Computed values

At the PET-OMAD-S (machine-learned potential) level, CuLaOS in P4/nmm (remark: without LO-TO splitting) shows a top optical phonon of 402 cm⁻¹.